| crystal | symmetry | case | functional | remark | distance from the Zn atom to its nearest neighbour, Se (charge 0) [Å] | displacement of the Zn atom from the lattice site (charge 0) [Å] | distance from the Zn atom to its nearest neighbour, Se (charge -1) [Å] | displacement of the Zn atom from the lattice site (charge -1) [Å] |
|---|---|---|---|---|---|---|---|---|
| 2H-MoSe2 | P63/mmc, No. 194 | substitutional Zn on the Mo site | r2SCAN+rVV10 | this charge state isn't settled | 2.56 | 0.23 | 2.56 | 0.10 |